Crystal	Symmetry	Method	Remark	Formation enthalpy [eV per atom]	experiment
orthorhombic Ga5N3Se2S	#25	HSE06	doubtful: it includes the strain energy of another functional's geometry	-0.45	-
BiPO4	Cmcm	TM	doubtful: it includes the strain energy of another functional's geometry	-2.03	BiPO4 (monoclinic, P21/c): formation enthalpy = -1173 kJ/mol, or -2.026 eV/atom